Sr2NiPd4Sb3 (space group P-4m2, #115) was studied in r2SCAN meta-GGA, where its partial DOS of Sr 4d states at EF per eV and Sr atom equals 0.35, its partial DOS of Ni 3d states at EF per eV and Ni atom equals 1.10, its partial DOS of Pd 4d states at EF per eV and Pd atom equals 0.30, its partial DOS of Sb 5s states at EF per eV and Sb atom equals 0.031 and its partial DOS of Sb 5p states at EF per eV and Sb atom equals 0.52.

La2Zr3Zn2 (space group R3m) was studied in r2SCAN meta-GGA, where its compression modulus equals 63 GPa.

MgNi7As2 (space group I4/mmm) was studied in r2SCAN meta-GGA, where its mean Mg Bader volume equals 4.9 Å^3, its mean Ni Bader volume equals 13.0 Å^3 and its mean As Bader volume equals 15.0 Å^3.

Ba2Sr3InGa5 (space group P-6m2, #187) was studied in r2SCAN meta-GGA, where its unscreened free-carrier plasma energy ħω_p equals 2.38 eV, its lowest-energy plasmon equals 10.59 eV, its solar absorptance at zero transmittance equals 45 %, its VLT (10 nm film) equals 29 %, its energy width ΔE of the hyperbolic window equals 0.00 eV and its average interband contribution to Im(ε) in the 800–2500 nm range equals 32.

Co2Ru2Ir5 (space group P-1) was studied in r2SCAN meta-GGA, where its highest spin moment in any atom-centred sphere equals 1.77 Bohr magnetons.

Ru5AuGa6 (space group Immm, #71) was studied in r2SCAN meta-GGA, where its absorption cross section per unit volume of a small sphere in water from 400 to 700 nm equals 14 μm²/μm³ and its absorption cross section per unit volume of a small sphere in water from 700 to 1350 nm equals 8.6 μm²/μm³.

Within r2SCAN meta-GGA, Ta6FeGa2 (space group P-62m, #189) is found to have a minimum tantalum–iron bond distance d_min of 2.46 angstrom and a minimum tantalum–gallium bond distance d_min of 2.74 angstrom.

La4RhIrAu2 (space group P2/m, #10) was studied in r2SCAN meta-GGA, where its unscreened free-carrier plasma energy ħω_p equals 3.45 eV, its minimum unscreened plasma energy over polarizations equals 3.24 eV, its lowest-energy plasmon equals 11.09 eV, its −ε′/ε″ (633 nm) equals 0.41, its solar absorptance at zero transmittance equals 44 % and its VLT (10 nm film) equals 33 %.